Simulation summary

Cu2CdGeO4 (space group I4mm, No. 107) by DFT (PBEsol) => ΔE_f -0.76 eV/atom
LiPd4AuAl2 (space group R-3m, No. 166) by PET-OMat-S (machine-learned potential) (remark: without LO-TO splitting) => highest optical phonon frequency at Γ 450 cm-1
ordered Si0.125Ge0.875 (space group Pmm2, No. 25), +1% (100) biaxial strain by PBE0 (remark: doubtful: the run may have ended in a false, metastable or unconverged electronic or spin state) => computed E_gap 0.22 eV
Ta2W2Mo3 (space group C2/m, No. 12), -1.6% (001) biaxial strain by EAM (force field) => atomic volume 16.0 Å³/atom